Calculated properties

## Ni(acac)2 adsorbed on bare NiSi(010), in the setting Pnma, whose b is the shortest axis, associative (non-dissociative) adsorption at 0.44 nm⁻²
vdW-DF2 results
remark: the thin slab distorts; the surface is metastable, as it has a lower form
shortest bond from adsorbate O to surface Si: 1.74 Å

## acetone adsorbed on bare CoSi2(111), ending in a Si-Co-Si trilayer, associative (non-dissociative) adsorption at 0.91 nm⁻²
rev-vdW-DF2 results
remark: a bond of the surface opens
shortest bond from adsorbate O to surface Si: 1.69 Å